Computed values

1. silicon, Nb at a substitutional site, charge 0, spin 1/2, about D2d symmetry, nucleus: Si with 4 Si at 2.34 to 2.36 Å, 3.88 Å from the atom with the most spin, mean of 8 alike: HSE local spin population from Voronoi analysis 0.010 electrons, spin-up minus spin-down s occupation in the atom's PAW sphere 0.003 electrons, N_p↑ − N_p↓ in the atom's PAW sphere 0.003 electrons